Calculations on Cl on Te's site in ZnTe (F-43m) (net spin 1 μB at charge 0 and 0 μB at charge -1) with HISS (remark: one charge is never the lowest (negative U); from an extrapolated curve; such values missed their lab check) yield a Franck–Condon energy E_FC in final charge state -1, from the ground-state geometry of initial charge state 0 of 1.67 eV.
Calculations on an In atom (neighbours O at 2.09, 2.11, 2.12 and 2.22 Å; nearest metal Zn at 2.99 Å; 1.99 Å from the defect) with the most spin in its sphere at an O vacancy with one H 2.0 Å away (charge 0; as H on metal; the missing O was bonded to 2 In and 2 Zn; the metals nearest to the vacant site are Zn at 1.9 Å, In at 2.0 Å, In at 2.2 Å, Zn at 3.0 Å and Zn at 3.3 Å) in In-Zn-O in the amorphous phase (In:Zn at. ratio 1:2) with HSE06 on r²SCAN geometries (remark: a learned potential made the glass; it may ionize in a larger cell; this form is never the stable one in HSE06) yield a s-projected atomic spin population (PAW sphere) of 0.058 electrons, an atomic p spin population (PAW sphere) of 0.059 electrons and a d-projected spin population within the atomic PAW sphere of 0.012 electrons.
Calculations on the elementary step SiH2I2* → SiH2I* + I* on the Si-terminated (10-12) surface of NbSi2 at a preadsorbed Si coverage of 13.7 nm⁻² (1.53 nm² of surface per periodic cell) with r²SCAN+rVV10//rev-vdW-DF2 (remark: the same calculation in rev-vdW-DF2 missed its lab check on clean surfaces' barriers; the layer has a lower arrangement that the search missed) yield a forward activation barrier from the adsorbed reactant of 0.26 eV and an E_a,app (from the gas-phase reactant) of -0.37 eV.
With r²SCAN+rVV10, we obtain for tetragonal (P42/nmc) Hf0.75Zr0.25O2 doped with 6.25 at.% Si (cation basis) (fully relaxed Hf23Zr7Si2O64 supercell, one special quasi-random structure) (remark: not checked against measurements; the tetragonal cell is distorted, and is tetragonal only on average) a smallest pseudocubic lattice constant of 5.036 angstrom, an intermediate pseudocubic lattice parameter of 5.048 angstrom and a largest pseudocubic lattice parameter of 5.195 angstrom.